RbLi4La in P6/mmm / r2SCAN+rVV10 / mean density of states in a window of roughly ±0.2 eV centred on EF: 0.790 states/eV per atom